AM05 run on Sr4GeTeI2 in P2/m, monoclinic finished: volume = 38.1 Å³/atom
PBEsol run on LuInS2 in P6_3/mmc, hexagonal finished: bulk modulus = 50 GPa
PBEsol run on PdAu2Zn in P4mm, tetragonal finished: energy of formation = -0.26 eV/atom
v2-sregTM run on half-Heusler NbIrGe in F-43m (remark: doubtful) finished: hole mass (harmonic mean over directions) = 0.680 m_e
HSE06 run on Co3CuAl2 in P4mm (remark: doubtful: it relaxed to a cell whose proportions differ from the given one's by over 8%) finished: net moment = 0.87 μB/atom
r2SCAN run on LuAlO3 in P2_1/m, monoclinic finished: lowest optical phonon at the zone centre (negative if imaginary) = 81.00 cm⁻¹
rev-vdW-DF2 run on SiP in R-3m, rhombohedral, biaxially strained by +2% in the (0001) plane, cell otherwise fixed finished: energy relative to the unstrained cell = 9.763 meV/atom, mean in-plane stress, positive in tension = 3.702 GPa
r2SCAN run on TaNiCu4 in F-43m, cubic finished: density of states within about 0.4 eV of the Fermi level = 0.472 states/eV per atom
r2SCAN run on Al3BNP3 in Cm, monoclinic, 6 GPa (remark: without LO-TO splitting) finished: top optical phonon = 725 cm-1
HSE06 run on MgBeGe2P4 in I-4, tetragonal finished: theoretical band gap = 1.94 eV
HSE06 run on Nb3WSn2 in Amm2, orthorhombic (remark: without LO-TO splitting) finished: top optical phonon = 234 cm-1
HSE06 run on Ta2GaC MAX phase in P63/mmc finished: density of states within about 0.2 eV of the Fermi level = 0.300 states/eV per atom
HSE06 run on ScMg2Sb in P4/mmm (remark: doubtful: it includes the strain energy of another functional's geometry) finished: energy of formation = -0.42 eV/atom
r2SCAN+D3(BJ)-ATM run on Ag4O3 in I4_1/amd, tetragonal, with the lattice vectors of Cu4O3 finished: density of states within about 0.4 eV of the Fermi level = 0.387 states/eV per atom
PBEsol run on Ti6CuTe2 in P-62m, hexagonal (remark: doubtful) finished: phonon-limited resistivity at 300 K = 56.8 μΩ cm
HISS run on Rb2NaCaF6 in Fm-3m, cubic, 6 GPa finished: volume = 15.6 Å³/atom
HISS run on Hf2NbAg in P4/mmm, tetragonal (remark: doubtful: it relaxed to a cell whose proportions differ from the given one's by over 8%) finished: volume = 20.3 Å³/atom
DD-r2SCANH run on KHCl2 in I4/mcm, tetragonal finished: theoretical band gap = 9.00 eV
r2SCAN run on Cu3TaSe2STe in Cm, monoclinic finished: highest zone-centre vibration of the computed cell = 403.4 cm⁻¹, energy of mixing from Cu3TaS3Te and Cu3TaSe3Te in the R3m structure = -0.546 meV/atom
r2SCAN run on Cs2RbAuC4N4 in Cc, monoclinic finished: energy of formation = -0.28 eV/atom
HSE06 run on TiRh2Zn in Fm-3m (remark: doubtful: it includes the strain energy of another functional's geometry) finished: energy of formation = -1.01 eV/atom
rVV10 run on Mg2Sc2Au2AgZn in P-4m2, tetragonal finished: volume = 18.9 Å³/atom
PBEsol run on Mg3Al in Fm-3m, cubic finished: lowest optical phonon at the zone centre (negative if imaginary) = 166.7 cm⁻¹
PBEsol run on Cd6SSe4Te in P3m1 finished: elastic constant C44 = 12.49 GPa, Poisson's ratio (Hill average) = 0.370, longitudinal speed of sound in a polycrystal = 3.532 km/s, transverse speed of sound in a polycrystal = 1.602 km/s, elastic Debye temperature = 176.1 K